{"compound": "CrWCN", "space_group": "P3m1, #156", "system": "(11-20) surface, 7.0 Å thick layer", "method": "r2SCAN meta-GGA", "remark": "doubtful: it includes the strain energy of another functional's geometry", "surface formation energy [J m-2]": 3.1}
{"compound": "MoCo3Al2", "space_group": "P4/mmm, #123", "method": "DFT (PBEsol)", "formation energy per atom [eV atom⁻¹]": -0.4}
{"compound": "LaIrSn", "space_group": "P-62m", "system": "(10-10) surface, 6.4 Å film", "method": "r2SCAN+SOC", "workfunction [eV]": 2.5}
{"compound": "Cu2ZrSSeTe", "space_group": "P-1, #2", "method": "TASK", "theoretical largest Eg near the Fermi energy [eV]": 0.572, "theoretical E_LUMO − E_HOMO [eV]": 0.572}
{"compound": "NaBaHgBi", "space_group": "F-43m", "system": "neutral Na vacancy, 32-atom cell, from the pure elements", "method": "PET-MAD-S 1.6 (machine-learned potential)", "E_form [eV]": 1.3}
{"compound": "SrMg2H6", "space_group": "P4/mmm, #123", "system": "neutral vacancy on the hydrogen sublattice (V_H) (site 1 of 3), 72 atoms/cell", "method": "DFT (PBEsol)", "net spin magnetization integrated over the cell [μ_B]": 1, "largest local magnetic moment (spin contribution) [μ_B]": 0.024}
{"compound": "Ti2V2C3N", "space_group": "R-3m, #166", "method": "PBEsol+DMFT", "long-time d-shell moment in the paramagnet (maximum over sites) [μ_B]": 0.121, "largest instantaneous d-shell magnetic moment [μ_B]": 1.735}
{"compound": "Sr2Pd4PAs3", "space_group": "P-4m2, #115", "system": "neutral palladium-on-arsenic antisite defect (Pd_As) (4-fold site), 40 atoms/cell", "method": "MS-B86bl", "mean density of states in a window of roughly ±0.4 eV centred on EF [states/eV per atom]": 0.519}
{"compound": "CaLaNiCu", "space_group": "Amm2, #38", "system": "(110) surface, 4.3 Å thick layer", "method": "HSE06 hybrid DFT", "remark": "doubtful: it includes the strain energy of another functional's geometry", "surface formation energy [J m-2]": 0.8}
{"compound": "Cd4HgS4Se", "space_group": "Imm2", "method": "r2SCAN+SOC", "remark": "doubtful: it includes the strain energy of another functional's geometry", "formation energy per atom [eV atom⁻¹]": -0.7}
{"compound": "BaBi2O6", "space_group": "Fddd, #70", "method": "HSEsol", "theoretical minimum direct band gap [eV]": 2.563, "experiment": "BaBi2O6 (P-31m): optical gap = 2.6 eV (diffuse reflectance)"}
{"compound": "Ti3CN2", "space_group": "P4/nmm", "method": "r2SCAN meta-GGA", "volume [Å3/atom]": 10}
{"compound": "NbRu2Al", "space_group": "Fm-3m", "system": "Mo substituting for Nb, 1 in 8", "method": "HSE06 hybrid DFT", "remark": "doubtful: it includes the strain energy of another functional's geometry", "ΔE_sub [eV]": 2.0}
{"compound": "Sc6InAl5", "space_group": "C2/m, #12", "system": "substitutional cadmium on the aluminum site (Cd_Al) (site 3 of 3), 1 out of 10", "method": "SCAN", "remark": "doubtful: it includes the strain energy of another functional's geometry", "ΔE_sub [eV]": 0.1}
{"compound": "spinel MnNi2O4", "method": "r2SCAN meta-GGA", "spin polarization near the Fermi level [%]": 99.99}
{"compound": "Ti2MoAu", "space_group": "Fm-3m, #225", "system": "(110) surface, 4.5 Å thick layer", "method": "HISS", "theoretical band gap [eV]": 0.0}
{"compound": "CoPt4", "space_group": "R-3m, #166", "method": "PET-OMat-S (machine-learned potential)", "Hill shear modulus [GPa]": 67.19, "E_VRH [GPa]": 182.8, "stiffness matrix element C11 [GPa]": 351.6, "stiffness matrix element C12 [GPa]": 170.9, "stiffness matrix element C13 [GPa]": 151.1, "stiffness matrix element C33 [GPa]": 320.0}
{"compound": "Sc6Sn2O", "system": "(0001) thin film, roughly 10 angstroms thick, using the ordered phase's crystallographic axes, outermost scandium atoms replaced by gallium", "method": "HSE06 hybrid DFT", "workfunction [eV]": 3.8}
{"compound": "PtNiCu2Al6", "space_group": "Cm", "system": "(010) surface, 8.3 Å film", "method": "DFT-LDA", "mean density of states in a window of roughly ±0.2 eV centred on EF [states/eV per atom]": 0.338}
{"compound": "Y5Ge3", "space_group": "Fmmm, #69", "system": "substitutional indium on the germanium site (In_Ge) (9-fold site), 1 out of 12", "method": "r2SCAN meta-GGA", "lattice parameter a [Å]": 11.03, "unit-cell parameter b [Å]": 11.09, "length of lattice vector c [Å]": 13.32, "mean distance between the dopant and its 9 nearest neighbours [Å]": 3.079, "relative variation of the volume per atom [%]": 1.125}
{"compound": "LaPd6Cu6", "space_group": "C2/m, #12", "system": "neutral vacancy on the palladium sublattice (V_Pd) (site 2 of 3), 26 atoms/cell", "method": "HSE06 hybrid DFT", "mean density of states in a window of roughly ±0.4 eV centred on EF [states/eV per atom]": 0.234}
{"compound": "AuAg2In", "space_group": "P-3m1", "system": "(11-20) surface, 9.1 Å film", "method": "HSEsol", "remark": "doubtful: it includes the strain energy of another functional's geometry", "surface formation energy [J m-2]": 0.7}
{"compound": "InGaSSe", "space_group": "Cm, #8", "system": "nanosheet, layer count 1", "method": "r2SCAN+D4", "remark": "doubtful: it includes the strain energy of another functional's geometry", "formation energy per atom [eV atom⁻¹]": -0.6}
{"compound": "L10 NbIr", "system": "substitutional lithium on the iridium site (Li_Ir), 1 out of 16", "method": "HSE06 hybrid DFT", "mean density of states in a window of roughly ±0.4 eV centred on EF [states/eV per atom]": 0.601}